According to r²SCAN, an In atom (bonded to 4 O and 1 H; to 5 O without the defect; 1.96 Å from the defect) at an O vacancy holding one H (charge +1; as H on metal; the missing O was bonded to 1 In, 1 Ga and 1 Zn; nearest metals Ga at 2.0 Å, In at 2.1 Å, Zn at 2.7 Å, In at 3.1 Å and Ga at 3.4 Å) in a-InGaZnO4 (cooling rate 270 K/ps) (remark: such values missed their lab check, which had only other elements; a learned potential made the glass; the sign means little, as η is near 1) has a quadrupole coupling C_Q of ¹¹⁵In of 105 MHz and a field-gradient asymmetry η of 0.99.